SevenNet-l3i5+D3(BJ) (machine-learned potential) run on strontium tin oxide (SrSnO3) (Cmcm), lead on the tin site, 1 in 6 finished: substitution energy = 2.53 eV
DFT-PBEsol run on intermetallic Sc4ZrNi2Bi (Fmmm), lead on the bismuth site, 1 in 4 finished: substitution energy = 0.51 eV
MACE-MPA-0 (machine-learned potential) run on Sr2CuO3 (Immm), Br substituting for O (next to 1 Cu), 1 in 15 finished: substitution energy = 2.54 eV
vdW-DF-cx run on intermetallic TiAu4 (C2/m), lead on the gold site, 1 in 24 (remark: doubtful: it includes the strain energy of another functional's geometry) finished: substitution energy = 1.88 eV
DFT-PBEsol run on In2AlPSb2 (I-4m2), germanium on the aluminum site, 1 in 5 (remark: doubtful) finished: substitution energy = 0.86 eV
DFT-PBEsol run on intermetallic La3Cu4Al4 (I-42m), zinc on the copper site, 1 in 12 finished: substitution energy = -0.11 eV
DFT (r2SCAN) run on tetragonal rutile VO2, yttrium on the vanadium site, 1 in 8 finished: substitution energy = -1.58 eV
optB86b-vdW run on Ta3NbMoS10 (Cm), Se substituting for S (site 7 of 10), 1 in 30 (remark: doubtful: it includes the strain energy of another functional's geometry) finished: substitution energy = 0.63 eV
hybrid DFT (HSE06) run on intermetallic CaIn2Bi2 (P6_3/mmc), tantalum on the calcium site, 1 in 6 (remark: doubtful: it includes the strain energy of another functional's geometry) finished: substitution energy = 5.44 eV
hybrid DFT (HSE06) run on Ni (Fm-3m), Pb substituting for Ni, 1 in 27 (remark: doubtful: it includes the strain energy of another functional's geometry) finished: substitution energy = -0.16 eV
r2SCAN+rVV10 run on lithium lanthanum iron oxide (LiLa2FeO6) (R-3), beryllium on the iron site, 1 in 4 (remark: not the ground state; doubtful: the cell isn't fully relaxed) finished: substitution energy = 3.12 eV
DFT (LDA) run on Na2PbMnCl6 (R3), S substituting for Cl (site 1 of 2), 1 in 24 (remark: doubtful: it includes the strain energy of another functional's geometry) finished: substitution energy = 2.08 eV
DFT (LDA) run on hexagonal Sb2Te, cadmium on the antimony site (site 3 of 3), 1 in 24 finished: substitution energy = 0.60 eV
HSE06+D3(BJ) run on HfZr2S4Se2 (P3m1), La substituting for Hf, 1 in 4 (remark: doubtful: it includes the strain energy of another functional's geometry) finished: substitution energy = 1.28 eV
r2SCAN+D3(BJ) run on YOCl (R-3m), sulfur on the chlorine site, 1 in 8 finished: substitution energy = 3.41 eV
SevenNet-l3i5 (machine-learned potential) run on Sr3GeN3 (R-3), phosphorus on the germanium site, 1 in 6 finished: substitution energy = -1.54 eV
DFT (LDA) run on silver iridium fluoride (Ag2IrF6) (P-31m), mercury on the silver site, 1 in 6 (remark: doubtful: it includes the strain energy of another functional's geometry) finished: substitution energy = -0.60 eV
hybrid DFT (HSE06) run on M'-YTaO4 (P2/c), antimony on the tantalum site, 1 in 4 (remark: doubtful: it includes the strain energy of another functional's geometry) finished: substitution energy = 5.64 eV
r2SCAN+SOC run on copper tin antimonide (Cu9Sn2Sb) (C2/m), silver on the copper site (site 1 of 4), 1 in 36 (remark: doubtful: it includes the strain energy of another functional's geometry) finished: substitution energy = 0.30 eV
MACE-MPA-0 (machine-learned potential) run on intermetallic InBi (P-6m2), germanium on the indium site, 1 in 18 finished: substitution energy = 0.46 eV
PET-OMat-S (machine-learned potential) run on Ta (Im-3m), Re substituting for Ta, 1 in 32 finished: substitution energy = -0.93 eV
hybrid DFT (HSE06) run on RbGaPH (P3m1), cesium on the rubidium site, 1 in 9 (remark: doubtful: it includes the strain energy of another functional's geometry) finished: substitution energy = 0.12 eV
DFT-PBEsol run on PtAg3 (Pm-3m), Re substituting for Ag, 1 in 24 finished: substitution energy = 1.71 eV
DFT-PBEsol run on tungsten cobalt germanide (WCoGe) (P31m), antimony on the germanium site (9-fold site), 1 in 9 finished: substitution energy = 1.10 eV
r2SCAN+rVV10 run on barium scandium oxide (Ba3Sc4O9) (R-3m), manganese on the scandium site (site 2 of 2), 1 in 12 finished: substitution energy = 4.43 eV
DFT (r2SCAN) run on Mg2SnSiN4 (I-42m), germanium on the silicon site, 1 in 5 finished: substitution energy = 2.42 eV
vdW-DF-C09 run on AlB2P3 (P3m1), Ge substituting for P (site 4 of 6), 1 in 18 (remark: doubtful: it includes the strain energy of another functional's geometry) finished: substitution energy = 1.73 eV
SevenNet-l3i5 (machine-learned potential) run on intermetallic Pt3In2 (P6_3/mmc), lead on the indium site (site 2 of 3), 1 in 16 finished: substitution energy = 0.98 eV
hybrid DFT (HSE06) run on Ti3C2Si (P63/mmc), Na substituting for Si, 1 in 8 finished: substitution energy = 3.22 eV
r2SCAN+D3(BJ)-ATM run on rubidium potassium lanthanum bromide (RbK2LaBr6) (R3), yttrium on the lanthanum site, 1 in 4 finished: substitution energy = 0.29 eV
optB88-vdW run on intermetallic RuIrNi2Al4 (R-3m), indium on the iridium site, 1 in 4 (remark: doubtful: it includes the strain energy of another functional's geometry) finished: substitution energy = 3.52 eV
SOGGA run on TaCo2 (Fd-3m), Na substituting for Co, 1 in 16 finished: substitution energy = 4.57 eV